DFT results

CaLa₂Ru (P4/mmm, No. 123)
functional: PET-OMat-S (machine-learned potential)
G_Hill: 9.26 GPa
Young's modulus (Voigt–Reuss–Hill average): 25.36 GPa
elastic stiffness coefficient c11: 66.78 GPa
elastic stiffness coefficient c12: 16.58 GPa
elastic stiffness coefficient c13: 20.57 GPa
elastic stiffness coefficient c33: 44.22 GPa

MnNb₂O₆ (C2/m, No. 12)
functional: WC
maximum spin magnetic moment on a single atom: 4.581 Bohr magnetons

In3Al2P2As3 (R3m)
functional: GFN1-xTB (tight binding)
remark: without LO-TO splitting
highest Γ-point phonon frequency: 397 cm^-1

Sn₂GeSi₂ (R3̄m, No. 166)
functional: DFT (r2SCAN)
min. optical phonon freq. at Γ (imag. as negative): 33.66 cm^-1

Ti₄PtPd (P4/mmm, No. 123)
functional: DFT (r2SCAN)
formation enthalpy: -0.62 eV/atom

AgAlS₂ (P4̄m2, No. 115), at 0.5 GPa
functional: r²SCAN+D3(BJ)-ATM
remark: without LO-TO splitting
highest Γ-point phonon frequency: 477 cm^-1

Cs2KOI (P4/mmm)
functional: hybrid DFT (HSE06)
a-axis length: 5.963 Å
c-axis lattice parameter: 5.326 Å
D_calc: 3.927 g/cm^3
mean NN distance: 3.057 Å

ZnCdS₂ (Pmc2₁, No. 26)
functional: BLYP
remark: doubtful: it includes the strain energy of another functional's geometry
mixing enthalpy with respect to P63mc CdS and P63mc ZnS: 12.76 meV atom⁻¹